Simulation summary

DFT (PBEsol) run on Fr3OI (#194) finished: mean atomic volume = 41.2 A^3/atom
DFT (LDA) run on Ba2RuN2 (#139) finished: mean atomic volume = 21.3 A^3/atom